First-principles data

formula	space group	case	theory	remark	transition level above valence band (+1/0) [eV]	transition level below conduction band (+1/0) [eV]
Bi3InSe8Sn2	C2/m, no. 12	Pm at the Sn position (Pm_Sn)	r2SCAN+rVV10 with HSE06 band edges	4f levels left out	0.65	0.00